transition-state theory on ωB97M-V//r²SCAN+rVV10 predicts that the reaction [C2H3O2]* + Ru(PhEt)(Et-chd) → [C2H3O2]Ru(PhEt)* + Et-chd (Ru(PhEt)(Et-chd) = (1-ethyl-1,4-cyclohexadiene)(ethylbenzene)ruthenium) at a full inhibitor layer of acetic acid (bound by AcOH + OH* → C2H3O2* + H2O; 0.7 per nm²) on methylated amorphous SiO2 as a model for SiOCH, with 2.8 Si–CH3 nm⁻² and 1.4 OH nm⁻² (in-plane cell area 1.45 nm², pressure of the gas 10 Pa) (remark: not checked against measurements; crowded by its periodic images; no saddle was found; one patch of a glass that a learned potential made; the products lie above the transition state; the slab may have a lower form; with estimated vibrations) has a common logarithm of the net per-site reaction rate in s⁻¹ at 150 °C, competition from other reactions ignored of -30.1, a common logarithm of the net per-site reaction rate in s⁻¹ at 250 °C, competition from other reactions ignored of -24.3 and a common logarithm of the net per-site reaction rate in s⁻¹ at 350 °C, competition from other reactions ignored of -20.4.

transition-state theory on rev-vdW-DF2//r²SCAN+rVV10 gives the reaction Hf(NMe2)4 → C8H23HfN4* + H* (by C-H scission; Hf(NMe2)4 = tetrakis(dimethylamido)hafnium) at a full inhibitor layer of CF3COOH (bound by CF3COOH → C2O2F3* + ½ H2; 6.3 per nm²), less one molecule per cell, on Ru (0001), bare (in-plane cell area 1.57 nm², pressure of the gas 10 Pa) (remark: not checked against measurements; assumes that the H is carried off; the adsorbed precursor is ionized, so this holds only at about one per cell; with estimated vibrations) a common logarithm of the net per-site reaction rate in s⁻¹ at 150 °C, competition from other reactions ignored of -12.8, a common logarithm of the net per-site reaction rate in s⁻¹ at 250 °C, competition from other reactions ignored of -11.6 and a common logarithm of the net per-site reaction rate in s⁻¹ at 350 °C, competition from other reactions ignored of -10.8.

transition-state theory on optB88-vdW//r²SCAN+rVV10 gives the reaction Hf(OiPr)4 → C12H27HfO4* + H* (by C-H scission; Hf(OiPr)4 = tetraisopropoxohafnium) at a full inhibitor layer of acetylacetone (enol) (bound by Hacac → C5H7O2* + ½ H2; 2.7 per nm²) on W (110), bare (in-plane cell area 1.48 nm², pressure of the gas 10 Pa) (remark: not checked against measurements; assumes that the H is carried off; with estimated vibrations) a common logarithm of the net per-site reaction rate in s⁻¹ at 150 °C, competition from other reactions ignored of -19.5, a common logarithm of the net per-site reaction rate in s⁻¹ at 250 °C, competition from other reactions ignored of -17.0 and a common logarithm of the net per-site reaction rate in s⁻¹ at 350 °C, competition from other reactions ignored of -15.3.

transition-state theory on rev-vdW-DF2//r²SCAN+rVV10 predicts that the reaction O-[C4H12NSi]* + MoO2Cl2 → O-MoOCl2(O[C4H12NSi])* at a full inhibitor layer of bis(dimethylamino)dimethylsilane (bound by SiMe2(NMe2)2 + H* → SiC4H12N* + C2H7N; 2.0 per nm²), less one molecule per cell, on OH- and NH-terminated β-Si3N4(0001) (6.0 OH/nm², 6.0 NH/nm²) (in-plane cell area 1.50 nm², pressure of the gas 10 Pa) (remark: not checked against measurements; the product can fall back, so it assumes a further step that takes 1 s; the slab has a lower form; with estimated vibrations) has a common logarithm of the net per-site reaction rate in s⁻¹ at 250 °C, competition from other reactions ignored of -14.6, a common logarithm of the net per-site reaction rate in s⁻¹ at 400 °C, competition from other reactions ignored of -11.4 and a common logarithm of the net per-site reaction rate in s⁻¹ at 550 °C, competition from other reactions ignored of -10.8.